We ran r2SCAN+rVV10 on Ca9Zn(AsO4)6(O2) (No. 1) and found that its self-trapped hole (STH) binding energy is 1.56 eV and its position of the hole polaron level relative to the valence band edge is 3.01 eV.
When CdZn3(NH2)2F6 (Pmn21) is calculated with r²SCAN, the self-trapped hole (STH) binding energy is 1.06 eV and the position of the hole polaron level relative to the valence band edge is 2.50 eV.
We ran r²SCAN on lanthanum disilicate (No. 12) and found that its self-trapped hole (STH) binding energy is 0.87 eV, its position of the hole polaron level relative to the valence band edge is 2.26 eV and its depth of the self-trapped hole level on O is 2.26 eV.
When K15NaZn8Ge8O31(O2) (No. 1) is calculated with r²SCAN, the self-trapped hole (STH) binding energy is 1.41 eV and the position of the hole polaron level relative to the valence band edge is 2.92 eV.
We ran r²SCAN on Mg3Zn5Mo8O31(O2) (No. 6) and found that its self-trapped hole (STH) binding energy is 1.10 eV and its position of the hole polaron level relative to the valence band edge is 2.25 eV.
We ran r²SCAN on scheelite-type PWO and found that its self-trapped hole (STH) binding energy is 0.27 eV and its position of the hole polaron level relative to the valence band edge is 1.02 eV.
When CaAl2ThO6 (Pmn21) is calculated with r²SCAN, the self-trapped hole (STH) binding energy is 0.52 eV and the position of the hole polaron level relative to the valence band edge is 1.49 eV.
When Mg3ZnSe4 (No. 121) is calculated with r2SCAN+rVV10 (remark: no self-trapped carrier was found), the self-trapped hole (STH) binding energy is 0.00 eV.
We ran r2SCAN+rVV10 on In2SiF6 (Fm-3m) and found that its self-trapped hole (STH) binding energy is 1.80 eV and its position of the hole polaron level relative to the valence band edge is 3.87 eV.
When KLiTlGaF6 (No. 216) is calculated with r²SCAN, the self-trapped hole (STH) binding energy is 1.06 eV and the position of the hole polaron level relative to the valence band edge is 2.52 eV.
When Na7CaSi8O7N9 (No. 1) is calculated with r2SCAN+rVV10, the self-trapped hole (STH) binding energy is 0.93 eV and the position of the hole polaron level relative to the valence band edge is 1.91 eV.
When alpha-gallium oxyhydroxide is calculated with r²SCAN, the self-trapped hole (STH) binding energy is 0.87 eV and the position of the hole polaron level relative to the valence band edge is 2.95 eV.